Relaxed structures from a DFT study of randomly placed Ir atoms on Ta sites in Ta (Im-3m); 12.0 per 100 lattice sites

They can include metastable forms, forms that only their symmetry keeps from distorting, and reference structures, such as a clean host or a free molecule. Many lattices were held, and may come from another functional. Learned potentials proposed many of the starting structures, and made any amorphous part.

A periodic cell (24 Ir and 176 Ta atoms), relaxed in PBEsol with the lattice free:
200
Lattice="-3.2475 -6.4674 -12.968 3.246 -12.9392 6.4863 -14.5776 -1.6157 4.8534" pbc="T T T"
Ta -4.839 -8.084 -11.34
Ta -3.211 -6.472 -9.759
Ta -6.495 -9.73 -9.735
Ta -3.227 -9.719 -9.729
Ta -6.471 -6.465 -9.739
Ir -1.613 -14.604 -8.15
Ta -1.576 -11.379 -8.102
Ta -8.148 -11.336 -8.114
Ta -4.839 -11.345 -8.122
Ta -14.619 -8.065 -8.114
Ta -11.369 -8.105 -8.11
Ta -8.131 -8.108 -8.102
Ta -4.866 -8.081 -8.098
Ir -1.639 -8.144 -8.145
Ta -4.819 -4.843 -8.123
Ta -6.49 -16.171 -6.503
Ta -3.22 -16.154 -6.522
Ir -12.953 -12.953 -6.476
Ta -9.746 -12.951 -6.512
Ta -6.479 -12.958 -6.51
Ta -3.195 -12.977 -6.528
Ta -16.208 -9.715 -6.517
Ta -13.005 -9.704 -6.488
Ir -9.747 -9.718 -6.501
Ta -6.455 -9.717 -6.495
Ta -3.19 -9.712 -6.511
Ta -12.973 -6.454 -6.492
Ta -9.735 -6.451 -6.49
Ta -6.478 -6.467 -6.492
Ta -3.195 -6.508 -6.527
Ta -8.159 -17.776 -4.883
Ta -4.885 -17.781 -4.898
Ta -1.594 -17.758 -4.897
Ta -14.58 -14.593 -4.871
Ta -11.344 -14.571 -4.884
Ta -8.143 -14.571 -4.888
Ta -4.834 -14.55 -4.897
Ta -1.558 -14.507 -4.889
Ta -14.574 -11.337 -4.867
Ta -11.353 -11.327 -4.911
Ta -8.133 -11.328 -4.902
Ta -4.822 -11.323 -4.886
Ta -1.574 -11.313 -4.878
Ta -14.61 -8.112 -4.868
Ta -11.375 -8.111 -4.867
Ta -8.12 -8.103 -4.889
Ta -4.813 -8.079 -4.874
Ta -1.556 -8.059 -4.887
Ta -8.114 -4.832 -4.856
Ta -4.847 -4.838 -4.853
Ta -1.627 -4.858 -4.84
Ta -6.48 -16.16 -3.278
Ta -3.203 -16.154 -3.269
Ta 0.009 -16.16 -3.276
Ta -9.751 -12.937 -3.264
Ta -6.486 -12.93 -3.267
Ta -3.207 -12.939 -3.276
Ta -6.469 -9.697 -3.252
Ta -3.192 -9.697 -3.252
Ta -12.974 -6.462 -3.253
Ta -9.748 -6.493 -3.262
Ta -6.481 -6.477 -3.258
Ir -3.205 -6.457 -3.29
Ta -9.742 -19.392 -3.249
Ta -6.501 -19.397 -3.24
Ta -12.981 -16.15 -3.238
Ir -9.75 -16.178 -3.238
Ta -12.974 -12.929 -3.235
Ir -0.003 -12.924 -3.224
Ta -12.995 -9.683 -3.233
Ta -9.737 -9.7 -3.226
Ta -16.174 -6.487 -3.221
Ta -6.46 -3.252 -3.244
Ta -3.221 -3.199 -3.219
Ta -11.373 -17.798 -1.657
Ta -11.352 -14.572 -1.654
Ta -14.555 -20.994 -1.647
Ta -14.56 -17.779 -1.648
Ta -8.138 -17.772 -1.645
Ta -4.859 -17.785 -1.632
Ta -8.112 -14.551 -1.64
Ir -14.518 -14.498 -1.615
Ta -4.839 -14.537 -1.615
Ta -1.584 -14.518 -1.613
Ta -14.576 -11.265 -1.645
Ta -11.37 -11.319 -1.637
Ta -8.118 -11.327 -1.624
Ta -4.814 -11.3 -1.619
Ta -1.569 -11.317 -1.605
Ta -11.376 -8.106 -1.604
Ta -8.091 -8.082 -1.608
Ta -4.816 -8.053 -1.622
Ta -1.625 -8.07 -1.635
Ir -14.596 -8.003 -1.63
Ta -4.824 -4.879 -1.626
Ta -1.649 -4.901 -1.614
Ta -14.598 -4.841 -1.623
Ta -11.348 -4.843 -1.63
Ta -8.109 -4.837 -1.627
Ir -1.618 -1.638 -1.623
Ir -12.957 -19.388 0.014
Ta -9.75 -16.168 0.016
Ta -3.228 -16.153 0.009
Ta 0.016 -16.178 0.008
Ta -12.971 -16.146 -0.017
Ta -6.49 -16.147 -0.022
Ta -12.992 -12.95 0.005
Ta -9.753 -12.93 0.016
Ta -6.485 -12.923 0.011
Ta -3.223 -12.935 0.002
Ir -12.923 -9.78 -0.01
Ta -9.729 -9.69 0.039
Ta -6.46 -9.688 0.011
Ta -3.21 -9.705 0.021
Ta 0.036 -9.685 -0.012
Ta -12.988 -6.52 -0.022
Ta -9.751 -6.487 -0.014
Ta -6.482 -6.474 0
Ir -3.23 -6.461 0.034
Ta 0.015 -6.481 0.002
Ta -9.729 -3.257 0.013
Ta -6.485 -3.237 -0.022
Ta -3.226 -3.22 -0.019
Ta 0.006 -3.239 -0.004
Ir 0.009 -12.907 0.051
Ta -11.358 -17.806 1.61
Ta -8.103 -17.767 1.622
Ta -8.085 -14.556 1.647
Ta -11.374 -14.53 1.626
Ta -1.611 -14.528 1.631
Ta 1.614 -14.549 1.611
Ta -14.556 -11.302 1.605
Ta -11.391 -11.272 1.64
Ta -1.61 -11.328 1.636
Ta -14.536 -8.135 1.608
Ta -11.35 -8.102 1.639
Ta -4.859 -8.074 1.636
Ta -1.598 -8.097 1.605
Ta -14.589 -4.871 1.621
Ta -11.351 -4.86 1.619
Ta -8.106 -4.873 1.646
Ta -4.88 -4.874 1.612
Ta -1.633 -4.865 1.608
Ta -8.127 -1.604 1.596
Ta -4.86 -1.625 1.604
Ta -4.849 -14.546 1.662
Ta -8.116 -11.304 1.684
Ta -4.842 -11.315 1.667
Ta -8.101 -8.059 1.665
Ir -6.48 -16.163 3.249
Ta -12.992 -16.128 3.225
Ir -3.23 -12.925 3.246
Ir -13.014 -9.674 3.237
Ta -12.974 -6.498 3.238
Ir -9.755 -6.49 3.231
Ta -12.948 -3.234 3.229
Ta -6.503 -3.236 3.223
Ta -9.767 -16.16 3.264
Ta -12.959 -12.915 3.261
Ta -9.748 -12.934 3.259
Ta -6.491 -12.93 3.268
Ta 0.032 -12.933 3.274
Ta -9.759 -9.702 3.291
Ta -6.484 -9.69 3.268
Ta -3.228 -9.667 3.266
Ta 0.031 -9.7 3.258
Ir -6.468 -6.467 3.251
Ta -3.216 -6.476 3.252
Ta 0.009 -6.511 3.258
Ta -9.723 -3.251 3.251
Ta -1.644 -14.553 4.84
Ta -4.875 -14.534 4.847
Ta -1.638 -11.33 4.844
Ta -11.322 -8.104 4.847
Ta -11.348 -14.538 4.876
Ta -8.067 -14.535 4.873
Ir -11.283 -11.346 4.91
Ta -8.072 -11.299 4.903
Ta -4.872 -11.331 4.884
Ta 1.649 -11.315 4.86
Ta -8.138 -8.056 4.861
Ta -4.914 -8.09 4.857
Ir -1.655 -8.095 4.853
Ta -11.326 -4.881 4.858
Ta -8.117 -4.898 4.854
Ta -9.729 -16.15 6.489
Ta -12.943 -12.939 6.475
Ta -9.719 -12.915 6.468
Ir -6.495 -12.949 6.489
Ta -3.246 -12.928 6.479
Ta 0.039 -12.925 6.462
Ta -12.922 -9.735 6.455
Ta -9.717 -9.717 6.503
Ir -6.492 -9.689 6.477
Ta -12.945 -6.517 6.486
Ta -11.334 -14.546 8.129
Ta -8.1 -14.542 8.114
Ta -11.304 -11.33 8.123
Ta -8.073 -11.316 8.094
Ir -9.71 -12.922 9.693

A periodic cell (24 Ir and 176 Ta atoms), relaxed in PBEsol with the lattice free:
200
Lattice="-0.0015 -6.4644 -12.9713 -12.9594 -6.4619 3.2401 -6.488 12.9359 -6.4899" pbc="T T T"
Ir -8.113 4.851 -17.828
Ta -9.723 3.239 -16.262
Ta -6.516 0.014 -16.216
Ta -3.258 -0.019 -16.198
Ta -12.954 3.255 -16.234
Ta -6.51 3.274 -16.222
Ta -6.507 6.467 -16.217
Ta -8.103 -1.659 -14.594
Ta -17.796 -1.597 -14.575
Ta -14.577 -1.615 -14.579
Ta -11.33 -1.602 -14.561
Ta -4.889 -1.644 -14.597
Ta -17.822 1.628 -14.59
Ta -14.585 1.65 -14.606
Ta -11.336 1.627 -14.594
Ta -8.113 1.645 -14.596
Ta -4.866 1.621 -14.595
Ta -11.328 4.838 -14.619
Ta -8.109 4.853 -14.573
Ta -4.871 4.861 -14.587
Ta -3.237 -6.471 -12.96
Ta -0.004 -6.462 -12.96
Ta -9.689 -3.278 -12.98
Ta -6.504 -3.258 -12.965
Ta -12.953 0.003 -12.958
Ta -9.72 -0.028 -12.958
Ta -6.489 -0.021 -12.962
Ta -6.465 3.23 -12.986
Ta -12.97 3.269 -12.967
Ir -9.714 3.251 -12.973
Ta -9.746 6.495 -13.007
Ir -6.489 6.474 -12.973
Ta -3.29 -3.251 -12.925
Ir -16.212 -3.227 -12.95
Ta -12.935 -3.24 -12.946
Ta -16.206 0.025 -12.949
Ta -3.247 0.02 -12.95
Ta -16.214 3.269 -12.938
Ta -14.585 -8.082 -11.351
Ta -11.307 -8.108 -11.35
Ta -8.103 -8.085 -11.405
Ta -4.904 -8.056 -11.386
Ta -8.091 -4.862 -11.355
Ta -4.916 -4.872 -11.358
Ta -14.595 -4.828 -11.361
Ta -8.121 1.616 -11.355
Ta -11.33 4.868 -11.378
Ta -8.116 4.851 -11.366
Ta -4.88 4.857 -11.36
Ta -8.103 8.079 -11.377
Ta -11.315 -4.879 -11.347
Ta -1.654 -4.849 -11.317
Ta -8.1 -1.657 -11.319
Ta -14.58 -1.634 -11.342
Ta -11.32 -1.626 -11.309
Ta -4.887 -1.641 -11.317
Ta -1.643 -1.615 -11.333
Ta -17.842 1.629 -11.334
Ta -14.582 1.624 -11.334
Ta -11.322 1.631 -11.349
Ta -4.875 1.617 -11.341
Ta -14.558 4.891 -11.346
Ta -9.689 -6.467 -9.76
Ir -6.55 -3.237 -9.801
Ta -12.975 -9.69 -9.71
Ir -9.719 -9.686 -9.717
Ta -12.954 -6.451 -9.716
Ta -3.253 -6.469 -9.736
Ta -6.475 -6.439 -9.724
Ta -16.174 -3.223 -9.693
Ta -12.987 -3.236 -9.7
Ir -9.734 -3.241 -9.711
Ta -3.317 -3.221 -9.659
Ta -16.182 -0.017 -9.707
Ta -12.954 -0.012 -9.701
Ta -9.687 0 -9.697
Ta -6.446 -0.035 -9.703
Ta -3.216 0.004 -9.741
Ta -16.189 3.247 -9.714
Ta -6.489 3.237 -9.737
Ta -12.952 3.263 -9.7
Ta -9.735 3.254 -9.713
Ta -12.967 6.484 -9.726
Ta -9.748 6.463 -9.747
Ta -6.502 6.477 -9.706
Ta -6.482 9.721 -9.745
Ir -11.357 4.842 -8.182
Ta -11.334 -8.081 -8.113
Ta -8.08 -8.048 -8.141
Ir -4.836 -4.917 -8.091
Ta -1.627 -4.864 -8.098
Ir -14.571 -4.844 -8.119
Ta -11.309 -4.84 -8.12
Ta -8.063 -4.788 -8.124
Ir -14.573 -1.624 -8.105
Ta -11.296 -1.637 -8.097
Ta -8.027 -1.604 -8.097
Ir -4.795 -1.567 -8.129
Ir -1.627 -1.631 -8.115
Ta -17.826 1.619 -8.112
Ta -14.571 1.636 -8.098
Ta -11.337 1.624 -8.102
Ta -8.109 1.634 -8.099
Ta -4.887 1.587 -8.086
Ta -17.833 4.879 -8.126
Ir -14.576 4.902 -8.103
Ta -8.142 4.879 -8.092
Ta -4.868 4.859 -8.101
Ta -11.356 8.073 -8.12
Ta -8.126 8.091 -8.105
Ta -6.431 -3.159 -6.569
Ta -13.001 -9.69 -6.468
Ta -12.995 -6.464 -6.491
Ta -9.701 -6.44 -6.49
Ta -6.469 -6.419 -6.475
Ta -16.186 -3.24 -6.491
Ta -12.962 -3.234 -6.508
Ta -9.68 -3.217 -6.498
Ta -3.273 -3.212 -6.521
Ta -0.028 -3.208 -6.491
Ta -16.192 -0.004 -6.5
Ta -12.956 0.007 -6.478
Ta -9.702 -0.018 -6.464
Ta -3.261 -0.026 -6.529
Ir -6.499 0.112 -6.478
Ta -3.264 3.213 -6.489
Ta -16.173 3.253 -6.511
Ta -12.936 3.281 -6.5
Ta -9.782 3.299 -6.472
Ta -6.539 3.266 -6.485
Ta -12.899 6.415 -6.519
Ta -16.165 6.485 -6.511
Ir -9.679 6.544 -6.48
Ta -6.489 6.487 -6.465
Ta -9.739 9.741 -6.511
Ta -6.506 9.729 -6.469
Ta -11.318 -8.072 -4.864
Ta -14.585 -4.852 -4.874
Ta -11.352 -4.871 -4.907
Ta -4.875 -4.808 -4.882
Ta -14.569 -1.611 -4.854
Ta -11.33 -1.645 -4.877
Ir -8.138 -1.608 -4.922
Ta -4.953 -1.593 -4.917
Ta -1.655 -1.609 -4.897
Ta -17.826 1.643 -4.868
Ta -14.569 1.636 -4.871
Ta -11.312 1.597 -4.862
Ta -8.088 1.613 -4.869
Ta -4.908 1.619 -4.851
Ta -17.817 4.886 -4.873
Ta -14.556 4.883 -4.877
Ta -8.145 4.854 -4.868
Ta -14.58 8.111 -4.901
Ta -11.337 8.087 -4.893
Ta -8.128 8.072 -4.875
Ta -4.859 8.111 -4.851
Ta -8.082 -4.741 -4.828
Ir -11.363 4.839 -4.804
Ta -4.902 4.836 -4.845
Ir -9.808 -3.31 -3.358
Ta -12.959 -6.446 -3.267
Ta -12.94 -3.221 -3.258
Ta -3.245 -3.237 -3.271
Ta -6.545 -0.073 -3.291
Ta -3.301 -0.008 -3.263
Ta -16.193 3.247 -3.266
Ta -9.739 3.221 -3.256
Ta -12.944 3.252 -3.257
Ta -16.188 6.484 -3.255
Ta -12.955 6.482 -3.261
Ta -9.696 -6.446 -3.239
Ir -6.385 -3.249 -3.234
Ta -9.721 -0.078 -3.249
Ta -16.194 0.009 -3.241
Ta -12.939 -0.01 -3.234
Ir -6.507 3.196 -3.242
Ta -3.244 3.214 -3.242
Ta -9.741 6.454 -3.243
Ta -8.1 -4.806 -1.654
Ta -8.188 -1.753 -1.722
Ta -14.57 -4.832 -1.627
Ta -11.26 -4.767 -1.621
Ta -14.605 -1.63 -1.609
Ir -11.409 -1.563 -1.616
Ta -4.919 -1.605 -1.632
Ta -1.647 -1.615 -1.638
Ta -8.1 1.521 -1.638
Ta -14.588 1.633 -1.617
Ta -11.319 1.615 -1.613
Ta -4.911 1.606 -1.638
Ta -1.631 1.612 -1.61
Ta -6.49 -3.255 -0.052
Ta -12.95 -6.443 -0.018
Ta -12.92 -3.217 -0.008
Ta -9.746 -0.072 -0.04
Ta -12.968 -0.004 -0.006
Ir -6.505 -0.03 -0.038
Ir -9.666 -3.262 0.072
Ta -11.32 -4.825 1.632

A periodic cell (24 Ir and 176 Ta atoms), relaxed in PBEsol with the lattice free:
200
Lattice="-0.0097 -6.4681 12.9709 0.0009 -12.9611 -6.4977 16.1738 0.004 -0.01" pbc="T T T"
Ir 3.257 -12.96 -6.45
Ta 1.602 -11.359 -4.928
Ta 4.822 -11.347 -4.902
Ir 8.095 -11.318 -4.907
Ta 11.361 -11.306 -4.919
Ta 14.595 -11.313 -4.946
Ta 3.236 -12.968 -3.271
Ta 6.496 -12.953 -3.285
Ir 0.004 -12.946 -3.307
Ta 9.694 -12.938 -3.261
Ta 12.931 -12.927 -3.288
Ta 3.228 -9.731 -3.323
Ta 6.485 -9.731 -3.268
Ta 9.712 -9.72 -3.304
Ta 12.948 -9.719 -3.264
Ta 16.16 -9.694 -3.329
Ta 9.72 -6.504 -3.253
Ta 1.587 -14.553 -1.652
Ta 8.093 -14.589 -1.653
Ta 1.598 -11.351 -1.679
Ta 4.844 -11.351 -1.655
Ta 14.568 -11.341 -1.661
Ta 1.608 -8.104 -1.686
Ta 14.564 -8.104 -1.67
Ta 1.655 -4.835 -1.662
Ta 14.575 -4.844 -1.653
Ta 4.852 -14.59 -1.636
Ta 11.334 -14.578 -1.605
Ta 14.559 -14.556 -1.64
Ta 8.097 -11.344 -1.608
Ta 11.332 -11.336 -1.631
Ta 4.85 -8.103 -1.643
Ta 8.109 -8.117 -1.625
Ta 11.34 -8.09 -1.64
Ta 4.847 -4.868 -1.63
Ta 8.099 -4.858 -1.64
Ta 11.339 -4.844 -1.65
Ta 6.48 -16.191 0.014
Ta 9.718 -16.213 0.034
Ir 12.969 -16.154 -0.038
Ta 3.223 -12.967 -0.011
Ta 6.475 -12.972 0
Ta 9.706 -12.995 0.015
Ta 16.15 -12.955 0.016
Ta 12.928 -12.939 -0.027
Ta 6.478 -9.751 0.001
Ta 3.215 -9.727 0.001
Ta 9.729 -9.732 0.024
Ta 12.95 -9.691 0.022
Ta 16.159 -9.714 -0.016
Ta 3.217 -6.479 -0.015
Ta 6.48 -6.493 0.008
Ta 9.743 -6.478 0.038
Ta 12.967 -6.496 0.015
Ta 16.17 -6.482 -0.016
Ta 3.197 -3.225 -0.043
Ta 6.45 -3.21 -0.017
Ta 9.708 -3.199 -0.018
Ta 12.96 -3.227 -0.021
Ta 16.162 -3.227 -0.021
Ir 8.14 -14.589 1.546
Ta 1.585 -14.578 1.619
Ta 4.87 -14.607 1.625
Ta 11.344 -14.593 1.641
Ta 14.521 -14.574 1.631
Ta 4.838 -11.373 1.639
Ta 14.539 -11.365 1.62
Ta 1.604 -11.34 1.605
Ta 11.336 -11.341 1.645
Ta 1.617 -8.109 1.626
Ta 4.854 -8.119 1.642
Ir 14.597 -8.138 1.571
Ta 1.6 -4.855 1.606
Ta 4.848 -4.86 1.622
Ta 8.103 -4.881 1.641
Ta 14.532 -4.87 1.635
Ta 11.331 -4.841 1.635
Ta 1.608 -1.595 1.597
Ta 4.817 -1.605 1.601
Ta 8.086 -1.616 1.594
Ta 11.34 -1.585 1.606
Ta 14.583 -1.58 1.605
Ta 8.097 -11.372 1.671
Ta 8.1 -8.099 1.671
Ta 11.369 -8.057 1.683
Ir 16.149 -16.193 3.094
Ir 6.404 -16.27 3.237
Ta 3.195 -16.194 3.245
Ta 9.672 -16.15 3.226
Ta 12.963 -16.12 3.246
Ta 3.216 -12.976 3.244
Ta 6.498 -13.047 3.248
Ir 12.871 -12.895 3.188
Ta 12.96 -9.629 3.23
Ta 16.158 -6.531 3.222
Ta 16.148 -3.259 3.22
Ta 3.209 -3.243 3.245
Ta 6.477 -3.231 3.236
Ta 12.952 -3.199 3.237
Ta 9.66 -13.008 3.27
Ta 16.124 -12.976 3.265
Ta 6.462 -9.759 3.282
Ta 3.196 -9.73 3.269
Ta 9.734 -9.739 3.285
Ta 16.159 -9.72 3.251
Ta 3.208 -6.498 3.268
Ta 6.456 -6.5 3.291
Ta 9.742 -6.506 3.298
Ir 12.955 -6.371 3.256
Ta 9.736 -3.236 3.271
Ta 8.071 -17.77 4.827
Ta 11.308 -17.75 4.798
Ta 14.558 -17.706 4.793
Ta 1.594 -14.564 4.822
Ta 4.852 -14.594 4.836
Ta 11.356 -14.571 4.826
Ta 11.342 -11.359 4.848
Ir 1.569 -11.33 4.759
Ta 14.545 -11.328 4.823
Ta 14.524 -8.053 4.809
Ta 4.81 -17.807 4.866
Ir 1.611 -17.721 4.867
Ir 8.074 -14.604 4.893
Ir 14.621 -14.479 4.889
Ta 4.809 -11.397 4.883
Ta 8.116 -11.386 4.884
Ir 1.587 -8.106 4.89
Ta 4.811 -8.144 4.896
Ta 8.076 -8.108 4.903
Ir 11.294 -8.119 4.923
Ta 1.58 -4.85 4.885
Ta 4.834 -4.882 4.896
Ta 8.126 -4.863 4.931
Ta 11.373 -4.854 4.872
Ta 14.547 -4.836 4.861
Ta 12.947 -19.394 6.426
Ta 3.211 -16.186 6.417
Ta 9.678 -16.183 6.429
Ta 16.154 -16.128 6.356
Ta 6.499 -12.985 6.449
Ta 12.99 -12.975 6.392
Ta 12.955 -9.691 6.43
Ta 6.467 -19.381 6.461
Ta 9.703 -19.375 6.473
Ta 6.455 -16.194 6.472
Ir 12.893 -16.201 6.477
Ir 3.3 -13.026 6.473
Ta 0.114 -12.869 6.462
Ir 9.773 -12.924 6.485
Ta 3.116 -9.814 6.495
Ta 6.413 -9.771 6.507
Ta 0.018 -9.716 6.464
Ta 9.716 -9.673 6.48
Ta 3.179 -6.534 6.521
Ta 6.464 -6.48 6.536
Ta 9.739 -6.45 6.53
Ta 12.902 -6.46 6.458
Ta 16.129 -6.474 6.475
Ta 3.232 -3.261 6.522
Ta -0.002 -3.232 6.476
Ta 1.605 -14.561 8.026
Ta 8.112 -14.558 8.047
Ta 11.327 -14.568 8.036
Ta 14.543 -14.566 8.014
Ta 14.55 -11.339 8.042
Ta 4.852 -14.571 8.058
Ta 4.767 -11.348 8.105
Ta 8.096 -11.34 8.084
Ta 11.316 -11.335 8.052
Ta 4.809 -8.112 8.13
Ta 8.074 -8.085 8.126
Ta 11.307 -8.036 8.116
Ta 14.546 -8.05 8.077
Ir 11.305 -4.815 8.093
Ta 14.509 -4.784 8.087
Ir 1.516 -11.339 8.167
Ta 1.627 -8.149 8.169
Ta 1.573 -4.863 8.163
Ta 4.823 -4.88 8.154
Ta 8.076 -4.837 8.163
Ta 6.456 -12.958 9.677
Ta 12.948 -12.954 9.666
Ta 3.193 -12.922 9.681
Ta 16.155 -12.934 9.684
Ta 0.046 -9.701 9.713
Ir 3.347 -9.715 9.725
Ta 6.474 -9.717 9.728
Ta 9.709 -9.709 9.696
Ta 12.929 -9.661 9.685
Ta 0.009 -6.451 9.744
Ta 12.927 -6.382 9.688
Ta 3.132 -6.494 9.822
Ta 6.402 -6.476 9.761
Ir 9.648 -6.457 9.76
Ta 4.762 -8.087 11.348
Ta 8.071 -8.041 11.337
Ta 11.312 -8.035 11.322
Ta 14.547 -8.036 11.329
Ir 1.505 -8.152 11.365
Ta 0.054 -6.432 12.878
